With optB88-vdW, we obtain for La2RhIn8 [P4/mmm, No. 123] (+0.75% shear, axes [001] and [110]) a N(E) within ~0.4 eV of EF of 0.436 states/eV per atom. With DFT (PBEsol), we obtain for Cu2ZnGeS4 [Ama2] (on the lattice of Cu2ZnSnS4) a N(E) within ~0.4 eV of EF of 0.352 states/eV per atom. Calculations on VHf2NbO8 [Cmm2] with optB88-vdW yield a N(E) within ~0.4 eV of EF of 0.318 states/eV per atom, a degree of spin polarisation around EF of 98.72 % and a max. atomic spin moment ms of 1.726 Bohr magnetons. With WC, we obtain for Au5Al [Pmmn, No. 59] (remark: doubtful) a N(E) within ~0.4 eV of EF of 0.271 states/eV per atom. With r²SCAN+rVV10, we obtain for Fe3CoNi8 [Cmmm] (+1.5% biaxial strain in the (001) plane) a N(E) within ~0.4 eV of EF of 0.532 states/eV per atom, a degree of spin polarisation around EF of -47.35 % and a max. atomic spin moment ms of 3.135 Bohr magnetons. Calculations on TaWCo9Cu [R3m] with r2SCAN meta-GGA yield a N(E) within ~0.4 eV of EF of 0.737 states/eV per atom, a degree of spin polarisation around EF of -60.36 %, an isotropic shear modulus μ (Hill approximation) of 94.79 GPa, an isotropic Young's modulus in the Voigt–Reuss–Hill (VRH) scheme of 250.5 GPa, an elastic constant C11 of 376.7 GPa and an elastic constant C12 of 205.5 GPa. Calculations on Ru2PdNiSiGe3 [P1] (P1 order with 17% unlike pairs) with HSE12s yield a N(E) within ~0.4 eV of EF of 0.225 states/eV per atom. With r2SCAN meta-GGA, we obtain for Hf3NbC2Si2 [P-3m1, No. 164] (P-3m1 site ordering, fraction of unlike pairs = 0%) a N(E) within ~0.4 eV of EF of 0.343 states/eV per atom. Calculations on LaMn2Si2N [Cmmm, No. 65] (+0.5% [100] uniaxial strain) with DFT (PBEsol) yield a N(E) within ~0.4 eV of EF of 0.693 states/eV per atom, a max. atomic spin moment ms of 1.876 Bohr magnetons, an E(ε) − E(0) of 0.295 meV atom⁻¹ and a σ_uniaxial (tensile > 0) of 1.368 GPa. With SOGGA, we obtain for HfZr2Co9 [R-3m, No. 166] (ε_biax = +2% in the (0001) plane) a N(E) within ~0.4 eV of EF of 1.611 states/eV per atom. Calculations on Rh2O3(II)-type ferric oxide (ε_biax = -2.25% in the (100) plane) with BEEF-vdW yield a N(E) within ~0.4 eV of EF of 1.237 states/eV per atom, a degree of spin polarisation around EF of -25.84 % and a max. atomic spin moment ms of 3.397 Bohr magnetons. Experimentally, unstrained Fe2O3 (α, R-3c) has an ordered moment of 4.9 μB (for Fe). With r2SCAN meta-GGA, we obtain for Au8Ag3 [C2/m, No. 12] (ε_biax = -3% in the (001) plane) a N(E) within ~0.4 eV of EF of 0.249 states/eV per atom, an E(ε) − E(0) of 11.45 meV atom⁻¹ and a mean in-plane normal stress in the tension-positive convention of -3.385 GPa. Calculations on V2Ti2O7 [Fd-3m, No. 227] (in the Al2Ti2O7 lattice) with DFT-LDA yield a N(E) within ~0.4 eV of EF of 0.444 states/eV per atom, a degree of spin polarisation around EF of 80.83 % and a max. atomic spin moment ms of 1.843 Bohr magnetons. Calculations on Ta2Co3Si [P63/mmc] with optB86b-vdW yield a N(E) within ~0.4 eV of EF of 1.015 states/eV per atom. With AM05, we obtain for BaSr3Cd4Bi4S2 [Amm2, No. 38] (remark: doubtful) a N(E) within ~0.4 eV of EF of 0.359 states/eV per atom. With r2SCAN meta-GGA, we obtain for Zr2CrTi2Mn [Cmcm, No. 63] a N(E) within ~0.4 eV of EF of 1.036 states/eV per atom, an isotropic shear modulus μ (Hill approximation) of 32.16 GPa, an isotropic Young's modulus in the Voigt–Reuss–Hill (VRH) scheme of 89.62 GPa, a Hill-averaged Poisson ratio of 0.393, a polycrystalline P-wave velocity of 5.349 km/s and a transverse acoustic velocity vT in polycrystalline form of 2.243 km/s. Calculations on Hf2IrPdSi2 [P21/c, No. 14] with DFT (PBEsol) yield a N(E) within ~0.4 eV of EF of 0.455 states/eV per atom. With r2SCAN meta-GGA, we obtain for Ag3Au5Al6 [Amm2] (at 2.5 GPa) (remark: doubtful) a N(E) within ~0.4 eV of EF of 0.190 states/eV per atom. Calculations on Ba5V5O14 [P-3m1] (at 4 GPa) with DFT (PBEsol) yield a N(E) within ~0.4 eV of EF of 0.386 states/eV per atom, a degree of spin polarisation around EF of 48.19 % and a max. atomic spin moment ms of 1.549 Bohr magnetons. Calculations on NpSn3 [P4/mmm, No. 123] (+1.5% biaxial strain parallel to (100), zero out-of-plane strain) with HSE06 hybrid DFT yield a N(E) within ~0.4 eV of EF of 0.433 states/eV per atom and a max. atomic spin moment ms of 3.851 Bohr magnetons. As measured, unstrained NpSn3 (AuCu3 type, Pm-3m) has an ordered moment of 0.29 μB (for Np, from Mössbauer effect, not neutrons). Calculations on Sr6AlGaO2 [I4/mmm, No. 139] with DFT-LDA yield a N(E) within ~0.4 eV of EF of 0.712 states/eV per atom. With vdW-DF2, we obtain for Y3Au2Al7 [R-3m, No. 166] a N(E) within ~0.4 eV of EF of 0.391 states/eV per atom. Calculations on AgInSe2 [R3m] with OFR2 yield a N(E) within ~0.4 eV of EF of 0.163 states/eV per atom. Calculations on CaMg2Hf9O3 [P-3m1, No. 164] with r2SCAN meta-GGA yield a N(E) within ~0.4 eV of EF of 0.601 states/eV per atom. With DFT (PBEsol), we obtain for SrCu7O12 [Im-3, No. 204] (remark: doubtful) a N(E) within ~0.4 eV of EF of 0.640 states/eV per atom. With r2SCAN meta-GGA, we obtain for Fe2InSi [P4/mmm, No. 123] (spin-restricted) a N(E) within ~0.4 eV of EF of 1.082 states/eV per atom and a ΔE relative to the FM-initialized calculation of 189.7 meV per Fe atom. Calculations on Sn9Si7 [P3m1, No. 156] (ε_biax = -1.5% in the (0001) plane) with HSE06 hybrid DFT yield a N(E) within ~0.4 eV of EF of 0.121 states/eV per atom. With DFT (PBEsol), we obtain for Ga6AlSb6As [R3m, No. 160] (at p = 2 GPa) a N(E) within ~0.4 eV of EF of 0.053 states/eV per atom. Calculations on TiNbPt14 [P-1, No. 2] with DFT (PBEsol) yield a N(E) within ~0.4 eV of EF of 0.887 states/eV per atom. Calculations on CuSbF6 (copper(I) hexafluoroantimonate) [R-3, No. 148] with r2SCAN meta-GGA yield a N(E) within ~0.4 eV of EF of 0.256 states/eV per atom, a degree of spin polarisation around EF of -58.01 % and a max. atomic spin moment ms of 0.173 Bohr magnetons. Calculations on Ta6W5Co [Immm, No. 71] with HSE06 hybrid DFT yield a N(E) within ~0.4 eV of EF of 0.469 states/eV per atom. Calculations on MnPt3 [P4/mmm] (+0.8% biaxial strain in the (001) plane) with r2SCAN meta-GGA yield a N(E) within ~0.4 eV of EF of 0.851 states/eV per atom, a max. atomic spin moment ms of 3.933 Bohr magnetons and a mean in-plane normal stress in the tension-positive convention of 2.247 GPa. In experiments on unstrained MnPt3 (phase not stated), the ordered moment is 3.6 μB (for Mn, 77 K, atomically ordered).